Compound & Space group & System & Functional & Remark & Initial-state Zn 2p core-level binding energy shift relative to the pristine crystal for an atom 1.2 Å from the defect center [eV] & Initial-state Zn 2p BE shift vs. the perfect crystal (avg. of 2 atoms, 2.7 Å from defect center) [eV] & Initial-state S 2p BE shift vs. the perfect crystal (avg. of 2 atoms, 3.1 Å from defect center) [eV] & Initial-state Zn 2p BE shift vs. the perfect crystal (avg. of 2 atoms, 3.2 Å from defect center) [eV] & Initial-state S 2p BE shift vs. the perfect crystal (avg. of 2 atoms, 3.2 Å from defect center) [eV] & Initial-state S 2p BE shift vs. the perfect crystal (avg. of 2 atoms, 4.2 Å from defect center) [eV] \\
\hline
zinc-blende ZnS & F-43m & Cl on S's site next to a vacancy of S, charge +1 & DFT (r2SCAN) & such values missed their lab check, which had only other elements & 0.73 & 0.56 & 0.31 & 0.55 & 0.40 & 0.30 \\